DFT results

bare copper(111), reaction Al(iBu)3 → C12H26Al* + H* (by C-H scission; Al(iBu)3 = triisobutylaluminium) at a full inhibitor layer of aniline (bound by aniline → C6H6N* + ½ H2; 5.4 per nm²), less one molecule per cell,, in-plane cell area 1.48 nm², pressure of the gas 10 Pa by transition-state theory on rev-vdW-DF2//r²SCAN+rVV10 (remark: not checked against measurements; with estimated vibrations) → Arrhenius activation energy referenced to the adsorbed state at 250 °C 1.62 eV, log10(k/s⁻¹) from the adsorbed state at 250 °C -2.3, log10(k_−1/s⁻¹) for the reverse step at 250 °C 7.6, log10 of the reaction probability at 250 °C -16.8
(110) face of tungsten with a half monolayer of atomic oxygen adsorbed in threefold hollow positions (2×1 periodicity), reaction Hf(NMe2)4 → Hf(NMe2)3* + NMe2* (Hf(NMe2)4 = tetrakis(dimethylamido)hafnium) at a full inhibitor layer of aniline (bound by aniline → C6H6N* + ½ H2; 3.5 per nm²), less one molecule per cell,, surface cell area 1.70 nm² by rev-vdW-DF2//r²SCAN+rVV10 (remark: not checked against measurements) → reaction energy to the adsorbed products, relative to the separated reactants -0.18 eV
amorphous HfO2 with 6.7 OH/nm², reaction O-H* + InMe3 → O-InMe2* + CH4 (InMe3 = trimethylindium) at a full inhibitor layer of butanethiol (bound by BuSH + OH* → C4H9S* + H2O; 3.3 per nm²), in-plane cell area 1.19 nm², pressure of the gas 10 Pa by transition-state theory on optB88-vdW//r²SCAN+rVV10 (remark: not checked against measurements; one patch of a glass that a learned potential made; with estimated vibrations) → Arrhenius activation energy referenced to the adsorbed state at 250 °C 0.68 eV, log10(k/s⁻¹) from the adsorbed state at 250 °C 6.6, log10(k_−1/s⁻¹) for the reverse step at 250 °C -6.8, Arrhenius activation energy for product desorption into the gas phase at 250 °C 0.09 eV, log10 of the first-order rate constant for desorption of the gaseous product in s⁻¹ at 250 °C 12.0, log10 of the reaction probability at 250 °C -3.2
bare TaN(100) (cubic, distorted), reaction HfCp(NMe2)3 → Hf(C5H5)(NMe2)2* + NMe2* (HfCp(NMe2)3 = (cyclopentadienyl)tris(dimethylamido)hafnium), in-plane cell area 1.54 nm², pressure of the gas 10 Pa by transition-state theory on r²SCAN+rVV10 (remark: this method missed its lab check on sticking probabilities; a structure isn't fully relaxed; the ideal slab's distortion is peculiar to this cell) → log10(k_−1/s⁻¹) for the reverse step at 250 °C 2.5, log10 of the reaction probability at 250 °C 0.0
clean TiN(100), H2 adsorbed on a full inhibitor layer of benzenethiol (bound by PhSH → C6H5S* + ½ H2; 2.8 per nm²), in-plane cell area 1.78 nm², pressure of the gas 10 Pa by transition-state theory on optB88-vdW//r²SCAN+rVV10 (remark: r2SCAN+rVV10 missed its lab check on layers' densities and losses) → log10 θ_eq of the intact molecule at 250 °C, neglecting reactions -9.2
amorphous Si3N4 with 4.3 NH2 and 4.3 NH per 100 Å² of surface, reaction N-H* + MoCl5 → N-MoCl4* + HCl at a full inhibitor layer of phenol (bound by phenol → C6H5O* + H*; 1.7 per nm²), less one molecule per cell,, surface cell area 1.16 nm² by HSE06-D3(BJ)//r²SCAN+rVV10 (remark: not checked against measurements; its edge-sharing tetrahedra may be unusually reactive; its electronic state is in doubt; one patch of a glass that a learned potential made; the slab has a lower form) → barrier height measured from the adsorbed state 0.57 eV
amorphous SiO2 with 4.1 OH/nm², reaction O-H* + Si(NCO)4 → O-Si(NCO)3* + HNCO at a full inhibitor layer of (dimethylamino)trimethylsilane (bound by SiMe3(NMe2) + H* → SiC3H9* + C2H7N; 2.8 per nm²), in-plane cell area 1.45 nm², pressure of the gas 10 Pa by transition-state theory on r²SCAN+rVV10 (remark: not checked against measurements; one patch of a glass that a learned potential made; the slab has a lower form; with estimated vibrations) → log10 of the net rate per site in s⁻¹ at 150 °C, ignoring competing reactions -25.5, log10 of the net rate per site in s⁻¹ at 250 °C, ignoring competing reactions -21.4, log10 of the net rate per site in s⁻¹ at 350 °C, ignoring competing reactions -18.5
bare Ru(0001), reaction HfCp2Me2 → C12H15Hf* + H* (by C-H scission; HfCp2Me2 = bis(cyclopentadienyl)dimethylhafnium) at a full inhibitor layer of 3-hexyne (bound by hexyne → C6H9* + ½ H2; 3.2 per nm²), less one molecule per cell,, 1.57 nm² cell by r²SCAN+rVV10 → Bader atomic charge of the Ru atom taking part in the reaction, at the transition state 0.10 e, Bader atomic charge of the C atom taking part in the reaction, at the transition state -0.24 e, Bader atomic charge of the H atom taking part in the reaction, at the transition state -0.02 e
amorphous Al2O3 with 7.2 OH/nm², reaction O-H* + SiMe2Cl2 → O-SiMe2Cl* + HCl (SiMe2Cl2 = dichlorodimethylsilane), in-plane cell area 1.11 nm², pressure of the gas 10 Pa by transition-state theory on HSE06-D3(BJ)//r²SCAN+rVV10 (remark: r2SCAN+rVV10 missed its lab check on sticking probabilities; a lower path may exist; an adduct forms first, over the path's highest saddle; one patch of a glass that a learned potential made; the slab has a lower form) → log10 of the reaction probability at 250 °C -3.1
bare molybdenum(110), reaction [C5H14NSi]* + InCp → C5H5* + [C5H14NSi]In* (InCp = (cyclopentadienyl)indium) at a full inhibitor layer of (dimethylamino)trimethylsilane (bound by SiMe3(NMe2) → SiC5H14N* + ½ H2; 2.0 per nm²), in-plane cell area 1.54 nm², pressure of the gas 10 Pa by transition-state theory on rev-vdW-DF2//r²SCAN+rVV10 (remark: not checked against measurements; from a constrained structure, not a true saddle; with estimated vibrations) → log10(k/s⁻¹) from the adsorbed state at 250 °C 3.8
Si(100)-(2×1), with one NH2 and one H on each dimer, and every NH2 on the same side of the row, MoOCl4 adsorbed, 1.18 nm² cell by r²SCAN+rVV10 (remark: an electron probably moves on adsorption) → dipole moment change per cell upon adsorption (positive end outward = positive) -1.10 e Å, ΔZPE for adsorption 0.04 eV, entropy change upon adsorption within the harmonic approximation, T = 250 °C, p = 1 bar -177 J/(mol K)
amorphous MoO3, OH coverage 4.1 nm⁻² (native MoOx model), reaction O-H* + Hf(MeCp)2Me2 → O-Hf(MeCp)2Me* + CH4 (Hf(MeCp)2Me2 = dimethylbis(methylcyclopentadienyl)hafnium), surface cell area 1.46 nm² by r²SCAN+rVV10 (remark: this method missed its lab check on barriers; from a constrained structure, not a true saddle; one patch of a glass that a learned potential made) → barrier height measured from the adsorbed state 0.43 eV, E_TS relative to the separated reactants -0.56 eV
hydroxylated rutile SnO2(110), with 4.7 terminal OH and 4.7 bridging OH per nm², RuO4 adsorbed, 1.29 nm² cell, gas at 10 Pa by transition-state theory on ωB97M-V//r²SCAN+rVV10 (remark: not checked against measurements; sensitive to the slab's thickness) → log10 θ_eq of the intact molecule at 250 °C, neglecting reactions -7.9
a-WO3 with 4.1 OH/nm² (W native oxide model), reaction O-H* + HfCl4 → O-HfCl3* + HCl at a full inhibitor layer of trimethoxy(propyl)silane (bound by Si(nPr)(OMe)3 + H* → SiC5H13O2* + CH4O; 2.0 per nm²), less one molecule per cell,, surface cell area 1.46 nm² by HSE06-D3(BJ)//r²SCAN+rVV10 (remark: not checked against measurements; one patch of a glass that a learned potential made; other bonds change too) → reaction energy to the adsorbed products, relative to the separated reactants -0.82 eV, reaction energy to the fully separated products, referenced to the separated reactants -0.61 eV